Computed values

Task: estimate the r2SCAN on HSE06 geometries result for Te on P's site next to interstitial H in zinc-blende GaP [F-43m] (charge +1, spin 1/2, about Cs symmetry, nucleus: P with 1 H at 1.50 Å and 4 Ga at 2.36 to 2.62 Å, 2.62 Å from the atom with the most spin) (remark: this charge is never the stable one).
Answer: Voronoi spin population of the atom 0.082 electrons

Q: What does r2SCAN on HSE06 geometries give for Al on Si's site next to Al on Si's site in Si2N2O [Cmc21] (charge 0, spin 1, about C1 symmetry, nucleus: Si with 1 O at 1.61 Å and 3 N at 1.71 to 1.73 Å, 1.73 Å from the atom with the most spin)?
A: The Voronoi spin population of the atom is 0.000 electrons.

Task: estimate the DD-PBE0 on HSE06 geometries result for a complex of a S-on-O substitution and a Fe-on-Ga substitution (S_O–Fe_Ga) in beta-Ga2O3 [#12] (charge +2, spin 5/2, on the O site with 3 Ga at a mean 1.91 Å and the Ga site with 6 O at a mean 2.00 Å, about C1 symmetry, nucleus: Fe with 5 O at 1.94 to 2.10 Å and 1 S at 2.63 Å, part of the defect and with the most spin).
Answer: Voronoi spin population of the atom 4.270 electrons

Q: What does PBEsol on HSE06 geometries give for an Y-on-Hf substitution (Y_Hf) in zircon-type HfSiO4 (charge 0, spin 1/2, about C1 symmetry, nucleus: Hf with 8 O at 2.04 to 2.29 Å, 2.11 Å from the atom with the most spin) (remark: the defect's images may have set the spin's place)?
A: The Voronoi spin population of the atom is -0.008 electrons.

Task: estimate the r2SCAN on HSE06 geometries result for F on O's site next to F on O's site in HfZrO4 [Pc] (polar orthorhombic phase, Hf and Zr in alternate (001) planes, charge -1, spin 1/2, on the O site with 1 Hf and 2 Zr at a mean 2.11 Å and the O site with 1 Hf and 2 Zr at a mean 2.11 Å, about C1 symmetry, nucleus: F with 1 Hf at 2.11 Å and 2 Zr at 2.14 to 2.32 Å, part of the defect, 2.32 Å from the atom with the most spin) (remark: this charge is never the stable one).
Answer: Voronoi spin population of the atom 0.046 electrons

Task: estimate the r2SCAN on HSE06 geometries result for a complex of a Hf-on-Al substitution and a C-on-Al substitution (Hf_Al–C_Al) in α-Al2O3 (charge +1, spin 1/2, about C3 symmetry, nucleus: C with 3 O at 1.39 Å, part of the defect and with the most spin) (remark: this charge is never the stable one).
Answer: Voronoi spin population of the atom 0.689 electrons

Task: estimate the DD-PBE0 on HSE06 geometries result for a complex of a Ta-on-Sn substitution and an Al-on-Sn substitution (Ta_Sn–Al_Sn) in tetragonal rutile SnO2 (charge +1, spin 1/2, about Cs symmetry, nucleus: Sn with 6 O at 2.03 to 2.25 Å, 2.25 Å from the atom with the most spin).
Answer: Voronoi spin population of the atom -0.006 electrons

Q: What does PBEsol on HSE06 geometries give for a Pd-on-Ti substitution (Pd_Ti) in rutile TiO2 [#136] (charge -1, spin 1/2, about D2h symmetry, nucleus: Ti with 6 O at 1.88 to 2.01 Å, 2.91 Å from the atom with the most spin, mean of 2 alike)?
A: The Voronoi spin population of the atom is 0.024 electrons.